DFT results

Rh3Pt8Cu2 in P-1
functional: r2SCAN
maximum ρλ over the transport axes: 11.4 ×10⁻¹⁶ Ω m²

rhombohedral Y8Ge3PTe4 in R-3m
functional: r2SCAN+rVV10
maximum ρλ over the transport axes: 51.3 ×10⁻¹⁶ Ω m²

tetragonal Ni2SrP4 in I4/mmm
functional: r2SCAN
maximum ρλ over the transport axes: 23.5 ×10⁻¹⁶ Ω m²

orthorhombic Co2Mo in Cmcm
functional: r2SCAN
maximum ρλ over the transport axes: 30.7 ×10⁻¹⁶ Ω m²

TaNi2Se6 in C2/m
functional: r2SCAN+rVV10
maximum ρλ over the transport axes: 77.1 ×10⁻¹⁶ Ω m²
degree of spin polarization of the current: 38 %

orthorhombic IrYH5 in Immm
functional: r2SCAN
maximum ρλ over the transport axes: 766 ×10⁻¹⁶ Ω m²

Sr3Co2RuO9 in P1
functional: r2SCAN+U
maximum ρλ over the transport axes: 123 ×10⁻¹⁶ Ω m²
degree of spin polarization of the current: 100 %

hexagonal Zn5Ca in P6/mmm
functional: r2SCAN
maximum ρλ over the transport axes: 12.9 ×10⁻¹⁶ Ω m²

ZrTi5Ga3 in P63/mcm
functional: r2SCAN
maximum ρλ over the transport axes: 41.2 ×10⁻¹⁶ Ω m²

Mg11Cu4Zn9 in Cmmm
functional: r2SCAN
maximum ρλ over the transport axes: 16.1 ×10⁻¹⁶ Ω m²

V3Rh3Pd2 in Immm
functional: r2SCAN
maximum ρλ over the transport axes: 22.9 ×10⁻¹⁶ Ω m²

Pd4Au5Zn2 in P2/m
functional: r2SCAN
maximum ρλ over the transport axes: 13.9 ×10⁻¹⁶ Ω m²

Y5Ni2Se2 in Cmce
functional: r2SCAN
maximum ρλ over the transport axes: 60.5 ×10⁻¹⁶ Ω m²

tetragonal Sn4AgRh3Ba2 in P-4m2
functional: r2SCAN
maximum ρλ over the transport axes: 46.3 ×10⁻¹⁶ Ω m²

CeIr3 in R-3m
functional: r2SCAN
maximum ρλ over the transport axes: 24.1 ×10⁻¹⁶ Ω m²
degree of spin polarization of the current: -12 %

tetragonal PtPd6Zr in P4/mmm
functional: r2SCAN
maximum ρλ over the transport axes: 14.1 ×10⁻¹⁶ Ω m²

V2CrRu in P4/mmm
functional: r2SCAN
maximum ρλ over the transport axes: 14.7 ×10⁻¹⁶ Ω m²
degree of spin polarization of the current: 36 %

rhombohedral ZnCuNiLa in R3m
functional: r2SCAN
maximum ρλ over the transport axes: 19.4 ×10⁻¹⁶ Ω m²

orthorhombic CuNi14Ge in Amm2
functional: r2SCAN
maximum ρλ over the transport axes: 11.6 ×10⁻¹⁶ Ω m²
degree of spin polarization of the current: 46 %

Ta2V11 in R-3m
functional: r2SCAN
maximum ρλ over the transport axes: 22.2 ×10⁻¹⁶ Ω m²
degree of spin polarization of the current: -12 %

tetragonal RhZr2 in I4/mmm
functional: r2SCAN
maximum ρλ over the transport axes: 16.7 ×10⁻¹⁶ Ω m²

monoclinic Ti3SbN in C2/m
functional: r2SCAN
maximum ρλ over the transport axes: 25.2 ×10⁻¹⁶ Ω m²

orthorhombic In3Zn8La3 in Immm
functional: r2SCAN
maximum ρλ over the transport axes: 40.4 ×10⁻¹⁶ Ω m²

tetragonal Bi4GaSr2 in I4/mmm
functional: r2SCAN+rVV10
maximum ρλ over the transport axes: 66.3 ×10⁻¹⁶ Ω m²